the reaction Ru(C6H6)(chd)(g) + 12 HCOOH(g) → Ru(s) + 24 CO(g) + 19 H2(g), chd: 1,3-cyclohexadiene
functional: r2SCAN+rVV10//rev-vdW-DF2
remark: this method missed its lab check, putting depositions too far uphill
electronic reaction energy: 31.23 eV
reaction free energy with each gas at 1 bar (200 °C): 6.21 eV
reaction free energy with each gas at 1 bar (300 °C): 2.03 eV
reaction free energy with each gas at 1 bar (400 °C): -2.17 eV